Calculated properties

At the r2SCAN level, MgBe2Se3 (space group Cc) shows an aa component of the lattice thermal conductivity tensor at 300 K (BTE with r2SCAN force constants) of 20.01 W/m-K, a component of the lattice thermal conductivity tensor along b at 300 K (DFT-r2SCAN, BTE) of 18.88 W/m-K, a lattice thermal conductivity κ_L in the c direction at 300 K from the phonon BTE with the r2SCAN functional of 19.30 W/m-K, a κ-weighted median phonon MFP (r2SCAN, BTE, 300 K) of 151.7 nm, a Tr(κ_L)/3 of the isotopically pure material at 300 K (BTE, r2SCAN functional) of 21.48 W/m-K and a 4ph scattering rate Γ_4ph normalised by the total rate for heat-carrying modes at 300 K (BTE with r2SCAN force constants) of 6.6 %. According to r2SCAN, K2Pb2O3 (space group I2_13) has an aa component of the lattice thermal conductivity tensor at 300 K (BTE with r2SCAN force constants) of 1.12 W/m-K, a component of the lattice thermal conductivity tensor along b at 300 K (DFT-r2SCAN, BTE) of 1.12 W/m-K, a lattice thermal conductivity κ_L in the c direction at 300 K from the phonon BTE with the r2SCAN functional of 1.12 W/m-K, a κ-weighted median phonon MFP (r2SCAN, BTE, 300 K) of 26.6 nm, a Tr(κ_L)/3 of the isotopically pure material at 300 K (BTE, r2SCAN functional) of 1.12 W/m-K and a 4ph scattering rate Γ_4ph normalised by the total rate for heat-carrying modes at 300 K (BTE with r2SCAN force constants) of 9.9 %.